{"formula": "CoPtNi", "sg": "I4mm", "case": "(110) surface, 3.7 Å thick film", "xc": "EAM (force field)", "E_surf [J m-2]": 2.5}
{"formula": "lautite (CuAsS)", "sg": "Pnma", "case": "(001) surface, 5.4 Å film", "xc": "DFT (PBEsol)", "⟨dNN⟩ [Å]": 2.154, "film thickness t from the outermost nuclear positions [Å]": 4.083, "minimum atomic pair distance r_min [Å]": 2.106}